Task: estimate the r2SCAN with HSE06 band edges result for the Vac$_{\mathrm{O}}$ defect in barium tetragermanate-type BaSi$_{4}$O$_{9}$ [#150] (6g site at (0.11, 0.79, 0.33)).
Answer: (+2/0) thermodynamic transition level above the valence band edge 3.50 eV, (+2/0) thermodynamic transition level below the conduction band edge 2.95 eV, (0/-1) thermodynamic transition level above the valence band edge 5.98 eV, (0/-1) thermodynamic transition level below the conduction band edge 0.48 eV, (-1/-2) thermodynamic transition level above the valence band edge 6.36 eV and (-1/-2) thermodynamic transition level below the conduction band edge 0.09 eV

Q: What does DD-RSH-CAM give for the Vac$_{\mathrm{O}}$ defect in tetragonal La$_{2}$O$_{2}$Te [#139] (remark: further charges may be stable)?
A: The (+2/+1) thermodynamic transition level above the valence band edge is 1.07 eV, the (+2/+1) thermodynamic transition level below the conduction band edge is 1.99 eV, the (+1/0) thermodynamic transition level above the valence band edge is 2.18 eV and the (+1/0) thermodynamic transition level below the conduction band edge is 0.88 eV.

Q: What does HSE give for the Ga$_{\mathrm{P}}$ defect in monoclinic Sr$_{3}$Ga$_{2}$P$_{4}$ [#15] (frac. coords [0.12, 0.32, 0.02], Wyckoff symbol 8f)?
A: The (+2/+1) thermodynamic transition level above the valence band edge is 0.20 eV, the (+2/+1) thermodynamic transition level below the conduction band edge is 1.58 eV, the (+1/0) thermodynamic transition level above the valence band edge is 0.35 eV, the (+1/0) thermodynamic transition level below the conduction band edge is 1.43 eV, the (0/-1) thermodynamic transition level above the valence band edge is 0.70 eV and the (0/-1) thermodynamic transition level below the conduction band edge is 1.08 eV.

Q: What does r2SCAN+rVV10 with HSE06 band edges give for the Se$_{\mathrm{i}}$ defect in tetragonal ordered Sr$_{0.5}$Ca$_{0.5}$Se [#129]?
A: The (+1/0) thermodynamic transition level above the valence band edge is 0.34 eV and the (+1/0) thermodynamic transition level below the conduction band edge is 2.65 eV.